dissociation of [Sn(C5H7O2)(H2O)2]⁺ into [Sn(C5H7O2)(OH)(H2O)] and H⁺ in aqueous solution, ligand, in any protonation state: acetylacetonate by ωB97M-V/C-PCM//B3LYP-D4 with no outer waters and a literature proton hydration energy (remark: the same calculation in ωB97M-V/SMD missed its lab check) -> acid ionization constant (pK_a) at 25 °C 0.8
Cl_i point defect near the interface of a-HfO2 on a-InGaZn4O7, 3.2 Å into the amorphous InGaZn4O7 from interface 2, bonded to 3 Hf + 1 In + 1 Zn at charge +3, bonded to 2 Zn at charge -1 by hybrid DFT (HSE06) (remark: one site in one model; the glass itself may hold the carrier; includes a wider rearrangement of the stack; involves a charge at which the stack's own anions bond to each other; not converged with the cell's size; its depth differs with its charge; this method missed its lab check) -> +2/+1 trap level above the valence band edge of amorphous HfO2 0.87 eV, EC − Et (+2/+1, a-HfO2) 4.69 eV